According to rev-vdW-DF2, the band of the O-H stretch of OH bonded to Hf (the 3rd highest in wavenumber of 3 such; one mode per cell) at the reacting site before the step Hf-O-H* + Hf(NMe2)4 → Hf-O-Hf(NMe2)3* + HNMe2 (earlier: HfCl4 binds at O-H and loses Cl as HCl, then H2O replaces the grafted group's Cl with OH, releasing HCl (three times)) on α-cristobalite SiO2(101) surface with 4.9 single silanol groups per nm² (1.6 nm² per periodic cell) (remark: such values missed their lab check in r2SCAN+rVV10) has a harmonic frequency of 3683 cm-1.